Q: What does r2SCAN give for CaCu5-type Ni₅Y?
A: The mean linear thermal expansion (100 K) is 6.3 ppm/K, the mean linear thermal expansion (200 K) is 9.7 ppm/K, the mean linear thermal expansion (300 K) is 10.7 ppm/K, the mean linear thermal expansion (400 K) is 11.1 ppm/K, the mean linear thermal expansion (500 K) is 11.3 ppm/K and the mean linear thermal expansion (700 K) is 11.6 ppm/K.